near-interface oxygen vacancy in a-HfO2/a-InGaZnO4, layer: amorphous InGaZnO4, distance from interface 1: 6.3 Å, bonded atoms: 2 Ga + 1 In by HSE06 (remark: one site in one model; a nearby site is lower; a lower state of another sort isn't counted; includes a wider rearrangement of the stack; not converged with the cell's size; a lower structure may be missing; this method missed its lab check) => effective correlation energy U (charge +1) -1.61 eV
interstitial H near the interface of nitrided SiO2 on 4H-SiC(11-20), 3.8 Å from interface 2 in a-SiO2, bonded to 1 N for q = +1 and to 1 Si for q = -1 by HISS (remark: one site in one model; its depth differs with its charge; the same calculation in HSE06 missed its lab check) => effective correlation energy U (charge 0) -2.73 eV
S vacancy near the interface of an amorphous SiO2 layer on a MoS2 monolayer, 1.5 Å into the 2D MoS2 monolayer from interface 2, 3 Mo nearest neighbours by r2SCAN+rVV10 (remark: one site in one model; a nearby site is lower; the defect moves or rebonds away from this site; not converged with the cell's size; a broken-symmetry spin state; the same calculation in HSE06 missed its lab check) => effective correlation energy U (charge 0) 1.50 eV, effective correlation energy U (charge -1) 0.34 eV
O interstitial in an amorphous In-Zn mixed oxide (In:Zn = 2:1 by moles of metal), peroxide configuration when the defect charge is 0, one O coordinated to In at 2.20 and 2.26 Å, the other to In at 2.18, 2.26 and 2.31 Å by DD-PBE0 (remark: a learned potential made the glass; not checked against measurements, and a related check on crystals missed; a single hole may be bound too weakly; one site in one model) => effective correlation energy U -0.39 eV
substitutional nitrogen impurity (N_O) in amorphous InGaZnO4, oxygen site, original nearest neighbors: Zn 1.91 Å, In 2.09 Å, In 2.18 Å, In 2.27 Å by HISS (remark: a learned potential made the glass; not checked against measurements, and a related check on crystals missed; a single hole may be bound too weakly; one site in one model) => effective correlation energy U 0.80 eV
O vacancy in the near-interface region of crystalline monoclinic HfO2(001) on amorphous SiO2, 5.9 Å into monoclinic HfO2 from interface 1, site bonded to 3 Hf by HISS (remark: one site in one model; the same calculation in HSE06 missed its lab check) => effective correlation energy U (charge +1) 0.55 eV, effective correlation energy U (charge 0) 1.50 eV, effective correlation energy U (charge -1) 0.20 eV
(O2)_i in amorphous In–Ga–Zn–O (In:Ga:Zn = 2:3:1), site next to a void, relaxing at q = 0 to triplet O2 with no O–metal bonds by HISS (remark: a learned potential made the glass; not checked against measurements, and a related check on crystals missed; one site in one model; includes a lasting rearrangement of the glass) => effective correlation energy U 0.05 eV
self-trapped holes (a peroxide at charge +2) in amorphous In-Ga-Zn oxide (In:Ga:Zn = 1:1:2), on atoms within a few Å of an O site at the top of the valence band, originally bonded to Zn at 1.83 Å, Zn at 1.91 Å, Zn at 1.92 Å by DD-PBE0 (remark: a learned potential made the glass; not checked against measurements, and a related check on crystals missed; a single hole may be bound too weakly; one site in one model) => effective correlation energy U 0.10 eV
peroxide-type STH defect (q = +2) in a-InGaZnO (In/Ga/Zn = 1/3/6), at most a few Å from an O site at E_VBM, starting coordination 1 × Ga (r = 1.87 Å) + 3 × Zn (r = 1.94, 1.95, 2.24 Å) by HISS (remark: a learned potential made the glass; not checked against measurements, and a related check on crystals missed; a single hole may be bound too weakly; one site in one model) => effective correlation energy U -0.97 eV
N dopant at the O site of amorphous In-Zn-O with cation ratio In:Zn = 1:2, at the oxygen position bound to zinc at 1.92, 1.99 and 2.08 Å and to indium at 2.10 Å before defect formation by r²SCAN (remark: a learned potential made the glass; not checked against measurements, and a related check on crystals missed; a single hole may be bound too weakly; one site in one model) => effective correlation energy U -0.37 eV
O-site N dopant in amorphous InGaZnO (In/Ga/Zn = 2/1/3), at an O site originally bonded to Ga at 1.86 Å, Zn at 1.95 Å, Ga at 1.95 Å by DD-PBE0 (remark: a learned potential made the glass; not checked against measurements, and a related check on crystals missed; a single hole may be bound too weakly; one site in one model) => effective correlation energy U -0.61 eV
As dangling bond (back-bonded to two Ga) near the Al2O3/As-terminated GaAs(001) interface, depth 0.7 Å in the GaAs, upper As-terminated (001) face against Al2O3, interface 1 by r²SCAN (remark: one site in one model; the same calculation in HSE06 failed its lab check on Si and SiC) => effective correlation energy U (charge 0) -0.27 eV
(O2)_i in a-GaZnO (Ga:Zn = 2:1), site by a void, relaxed structure for q = 0: triplet O2, r(O–Zn) = 2.49 Å at one end, no O–metal bond at the other by HSE06 (relaxed in HSE06) (remark: a learned potential made the glass; not checked against measurements, and a related check on crystals missed; one site in one model) => effective correlation energy U 0.22 eV
gallium vacancy near the heterointerface of pseudomorphic Al0.5Ga0.5N grown on GaN(0001), 6.0 Å from interface 2 into the Al0.5Ga0.5N facing the N-polar (000-1) face of GaN, bonded to 4 N by HSE06 (remark: one site in one model; the defect moves or rebonds away from this site; a broken-symmetry spin state; this method missed its lab check) => effective correlation energy U (charge +2) -0.67 eV, effective correlation energy U (charge +1) 0.31 eV
N on O's site in amorphous In-Ga oxide (In:Ga = 3:1), mean over sites by HSE06 (relaxed in HSE06) (remark: a learned potential made the glass; not checked against measurements, and a related check on crystals missed) => effective correlation energy U -0.38 eV
O at an interstitial site in amorphous In-Ga-Zn oxide (In:Ga:Zn = 2:1:1 at. ratio), at a site where it relaxes in charge state 0 to a peroxide ion, with O–In bonds of 2.25, 2.27 and 2.28 Å on one O and 2.15 and 2.59 Å on the other by DD-PBE0 (remark: a learned potential made the glass; not checked against measurements, and a related check on crystals missed; a single hole may be bound too weakly; one site in one model; a lower form of another sort isn't counted) => effective correlation energy U -0.45 eV
an interstitial O2 molecule in amorphous In2O3, at a site beside a void where it rests at charge 0 as a triplet O2 molecule, with O bonded to In at 2.50 Å, and O bonded to no metal by r²SCAN (remark: a learned potential made the glass; not checked against measurements, and a related check on crystals missed; one site in one model; in a larger cell the conduction band may take its electrons; includes a lasting rearrangement of the glass) => effective correlation energy U 1.06 eV
(O2)_i in amorphous In–Ga–Zn–O (In:Ga:Zn = 4:2:3), site next to a void, relaxing at q = 0 to triplet O2 with no O–metal bonds by DD-PBE0 (remark: a learned potential made the glass; not checked against measurements, and a related check on crystals missed; one site in one model) => effective correlation energy U 0.57 eV
interstitial H near the interface of amorphous HfO2 on amorphous Al2O3, 4.6 Å into the amorphous Al2O3 from interface 2, bonded to 1 O at charge +1, bonded to 2 Al at charge -1 by HSE06 (remark: one site in one model; this method missed its lab check) => effective correlation energy U (charge 0) -3.09 eV
N dopant at the O site of amorphous Ga-Zn-O with cation ratio Ga:Zn = 1:1, on O site, pre-defect bond distances to Ga/Zn/Zn = 1.80/1.85/1.96 Å by DD-PBE0 (remark: a learned potential made the glass; not checked against measurements, and a related check on crystals missed; a single hole may be bound too weakly; one site in one model) => effective correlation energy U 0.55 eV
interstitial O in amorphous In-Ga-Zn oxide (In:Ga:Zn = 5:1:3), at a site where it rests at charge 0 as a peroxide ion, with O bonded to Zn at 1.97 Å, In at 2.35 Å, and O bonded to In at 2.11 Å, In at 2.16 Å by HSE06 (remark: a learned potential made the glass; not checked against measurements, and a related check on crystals missed; a single hole may be bound too weakly; one site in one model) => effective correlation energy U -0.34 eV
H interstitial close to the Si(111)/SiO2 interface, 9.0 Å from interface 2 into the Si, q = +1: bonded to 2 Si, q = -1: bonded to 1 Si by r²SCAN (remark: one site in one model; the same calculation in HSE06 missed its lab check) => effective correlation energy U (charge 0) -0.13 eV
an O vacancy near the interface of SiO2 on Si0.75Ge0.25(001) strained to Si, 2.1 Å into the amorphous SiO2 from interface 2, at a site bonded to 2 Si by HSE06 (remark: one site in one model; this method missed its lab check) => effective correlation energy U (charge +1) -1.61 eV
O-site N dopant in amorphous InGaZnO (In/Ga/Zn = 2/2/1), oxygen site, original nearest neighbors: Zn 1.91 Å, In 2.14 Å, In 2.18 Å, In 2.25 Å by HISS (remark: a learned potential made the glass; not checked against measurements, and a related check on crystals missed; a single hole may be bound too weakly; one site in one model) => effective correlation energy U 0.79 eV